Computed values

crystal & symmetry & case & functional & remark & result & measured \\
\hline
tetragonal TiSrN2 & P4/nmm & O on the N site, site 2c at 0.25 0.25 0.68, in the growth that favours it most & r2SCAN with HSE06 band edges & further charges may be stable & formation energy with the Fermi level at midgap -0.57 eV & - \\
Ba10Bi4O3 & I4/mmm & (101) surface, ending in half a plane of BaO over Ba, BaO and Ba & r2SCAN+rVV10 & - & tensile surface stress τ averaged over in-plane directions 0.8 N/m & - \\
hexagonal AlZr4C3 & P63/mmc & - & r2SCAN & - & ΔHf -0.89 eV atom⁻¹ & - \\
ZrGeO4 & I41/a & F on O's site, in the growth that favours it most & r2SCAN with HSE06 band edges & - & formation energy in the +1 charge state with the Fermi level at the valence band maximum -2.64 eV; formation energy in the 0 charge state with the Fermi level at the valence band maximum 2.22 eV; formation energy in the -1 charge state with the Fermi level at the valence band maximum 6.69 eV & - \\
(0001)-oriented trigonal TiP2O6F2 surface & P-3m1 & F-terminated, with P beneath & r2SCAN+rVV10 & - & Δz of surface F (positive away from the slab center) 0.01 Å & - \\
Sc3In3ZrSe8 & R-3m & Al on Zr's site, in the growth that favours it most & r2SCAN+rVV10 with HSE06 band edges & - & formation energy in the 0 charge state with the Fermi level at the valence band maximum 0.62 eV; formation energy in the -1 charge state with the Fermi level at the valence band maximum 0.62 eV & - \\
Ti2Rh6B & Fm-3m & (110) surface, ending in 2 Rh over Ti2Rh2B & r2SCAN & - & tensile surface stress τ averaged over in-plane directions 2.1 N/m & - \\
Ni3Al7 & Im-3m & (100) surface, ending in 2 Al over NiAl4 and, on the other side, ending in NiAl4 over Ni4Al4 & r2SCAN & - & mean surface excess energy per unit area 1.77 J m-2; average tensile surface stress (τ11 + τ22)/2 1.4 N/m & - \\
L12 Pd3Fe & - & neutral Pd vacancy, Pd-rich & r2SCAN & - & defect formation enthalpy ΔHf 1.51 eV & - \\
orthorhombic Si2CN4 & Aea2 & Al on the Si site & HSE06 & further charges may be stable & 300 K emission peak width (FWHM) for capture of a CBM electron by the 0 charge state 0.55 eV & - \\
(310)-oriented body-centered cubic zirconium surface & - & Zr-terminated, with Zr beneath & r2SCAN & - & vacuum work function 3.46 eV & Zr (β (bcc), Im-3m): work function 4 eV (polycrystal) \\
orthorhombic GaTeCl & Pnnm & H interstitial defect & HSE06 & - & ε(+/-) − Ev 1.86 eV; Ec − ε(+/-) 1.17 eV & - \\